Computed values

SiH3(NiPr2) on the Ti-ended clean TiN(111) slab, molecularly adsorbed at 1.08 per nm² | r2SCAN+rVV10 (remark: the slab's magnetism is unchecked; the slab's magnetism is probably much exaggerated; at best metastable, as a reacted form is lower in r2SCAN+rVV10) | shortest bond from adsorbate C to surface Ti 2.66 Å | shortest bond from adsorbate Si to surface Ti 2.51 Å | shortest bond from adsorbate N to surface Ti 2.40 Å | shortest bond from adsorbate H to surface Ti 1.83 Å | largest change in silicon-hydrogen bond length on adsorption 0.228 Å | largest change in silicon-nitrogen bond length on adsorption 0.152 Å
chd adsorbed on Si/Ti-terminated Ti5Si3(0001), chd: 1,3-cyclohexadiene | rev-vdW-DF2 (remark: the program warned about an electronic state) | shortest C–Ti bond length between adsorbate and surface 2.27 Å | shortest C–Si bond length between adsorbate and surface 2.17 Å | shortest H–Ti bond length between adsorbate and surface 2.00 Å | longest intra-adsorbate C-C bond length 1.55 Å